First-principles data

ordered PbS₀.₂₅Se₀.₇₅ in P4/mmm, No. 123
functional: PBEsol
remark: without LO-TO splitting
highest phonon wavenumber at q = 0 (without LO–TO splitting): 173 cm^-1

Hg₄Se₂STe in Pm, No. 6
functional: r²SCAN
remark: without LO-TO splitting
highest phonon wavenumber at q = 0 (without LO–TO splitting): 238 cm^-1

Ag₆S₂Se in I4/mmm, No. 139
functional: r²SCAN
remark: without LO-TO splitting
highest phonon wavenumber at q = 0 (without LO–TO splitting): 224 cm^-1

Ti2ZrNi4Sb4 in I-42m, +4.5% shear strain between [100] and [001]
functional: PET-OMat-S (machine-learned potential)
remark: without LO-TO splitting
highest phonon wavenumber at q = 0 (without LO–TO splitting): 265 cm^-1

Hf4Au4InGa3 in P-43m, at 2 GPa
functional: PBEsol
remark: without LO-TO splitting
highest phonon wavenumber at q = 0 (without LO–TO splitting): 200 cm^-1

BaPt₃Ni₂ in P6/mmm, No. 191
functional: MACE-MPA-0 (machine-learned potential)
remark: without LO-TO splitting
highest phonon wavenumber at q = 0 (without LO–TO splitting): 229 cm^-1

Al₅PAs₃Sb in R3m, No. 160
functional: PBEsol
remark: without LO-TO splitting
highest phonon wavenumber at q = 0 (without LO–TO splitting): 427 cm^-1

CaMg5Sb4 in P-3m1
functional: PBEsol
remark: without LO-TO splitting
highest phonon wavenumber at q = 0 (without LO–TO splitting): 248 cm^-1

TiPd2Sn in I4/mmm
functional: r²SCAN
remark: without LO-TO splitting
highest phonon wavenumber at q = 0 (without LO–TO splitting): 202 cm^-1

Ga₇P₃As₃Sb in R3m, No. 160
functional: MACE-MPA-0 (machine-learned potential)
remark: without LO-TO splitting
highest phonon wavenumber at q = 0 (without LO–TO splitting): 355 cm^-1

SmBi₂O₄Cl in P4/mmm, No. 123
functional: PBEsol
remark: without LO-TO splitting
highest phonon wavenumber at q = 0 (without LO–TO splitting): 510 cm^-1

TiPtS₄ in P3̄m1, No. 164, on the lattice of TiPtSe4
functional: optB88-vdW
remark: without LO-TO splitting
highest phonon wavenumber at q = 0 (without LO–TO splitting): 312 cm^-1